rutile TiO₂/ZrO₂ (100) superlattice, 7/1 cation-layer period, stress-free, P2 symmetry; r²SCAN+rVV10 (remark: not checked against measurements; the rutile cell can't hold a distortion that may lower it); normalised weight w_O at the valence band edge 0.98; Ti weight at the conduction band minimum (CBM) 0.95
8-formula-unit perovskite BaZrO₃ cell containing 1 Ca in place of Zr and 1 vacant O site, most stable configuration found, stress-free, Pm symmetry; r²SCAN+rVV10 (remark: not checked against measurements); normalised weight w_O at the valence band edge 0.93; O weight at the conduction band minimum (CBM) 0.32; Zr weight at the conduction band minimum (CBM) 0.24; Ba weight at the conduction band minimum (CBM) 0.23; Ca weight at the conduction band minimum (CBM) 0.21
(Na, Ta) co-substituted perovskite CaTiO₃ (1 Na on Ca sites and 1 Ta on Ti sites per 8 formula units), single quasirandom supercell with P1 symmetry at zero stress; r²SCAN+rVV10 (remark: not checked against measurements); normalised weight w_O at the valence band edge 0.95; Ti weight at the conduction band minimum (CBM) 0.91; O weight at the conduction band minimum (CBM) 0.05
a (111) superlattice of perovskite BaTiO3 and CaTiO3, 3 and 1 cation planes in turn, stress-free, space group P1; r²SCAN+rVV10 (remark: not checked against measurements); normalised weight w_O at the valence band edge 0.99; Ti weight at the conduction band minimum (CBM) 0.95
Ti-site-substituted BaTiO₃ in the perovskite structure (1 C per 8 f.u.), sp. gr. R3m, zero applied stress; r²SCAN+rVV10 (remark: not checked against measurements; functionals give different forms of the perovskite cell); normalised weight w_O at the valence band edge 0.99; Ti weight at the conduction band minimum (CBM) 0.90; O weight at the conduction band minimum (CBM) 0.09
perovskite BaTiO3 with 2 Ca for Ba and 2 Zr for Ti in 8 formula units, one quasi-random cell, stress-free, space group Cm; r²SCAN+rVV10 (remark: not checked against measurements; its symmetry isn't settled); normalised weight w_O at the valence band edge 0.99; Ti weight at the conduction band minimum (CBM) 0.83; Zr weight at the conduction band minimum (CBM) 0.09; O weight at the conduction band minimum (CBM) 0.05